{"compound": "Ba3LaS4", "space_group": "Cmmm", "method": "r²SCAN+rVV10", "states at the Fermi level [per eV per atom]": 0.26}
{"compound": "KCdSb", "space_group": "P4/nmm", "method": "r²SCAN+rVV10", "field gradient Vzz (Sb) [×10²¹ V/m²]": 1.22, "field gradient's asymmetry (Sb)": 0.00, "quadrupole coupling size (Sb) [MHz]": 16.0, "highest NQR line (Sb) [MHz]": 4.80}
{"compound": "Ti3MoB4", "space_group": "Pm", "method": "r2SCAN", "field gradient Vzz (Mo) [×10²¹ V/m²]": 2.26, "field gradient's asymmetry (Mo)": 0.33, "quadrupole coupling size (Mo) [MHz]": 1.20, "highest NQR line (Mo) [MHz]": 0.353}
{"compound": "Na3Np2NbN6", "space_group": "P-1", "method": "r2SCAN", "electrons per atom (filled shells, N 2p)": 3.9, "band centre from the valence band top (filled shells, N 2p) [eV]": -3.06}